Simulation summary

With DFT-r2SCAN, we obtain for Zr5TiN (Cm) a mean Zr NN distance of 2.253 angstrom and a mean Ti NN distance of 2.090 angstrom.

Calculations on Sc6HfZrO2 (Cm) with DFT-r2SCAN yield a mean Zr NN distance of 2.282 angstrom and a mean Hf NN distance of 3.117 angstrom.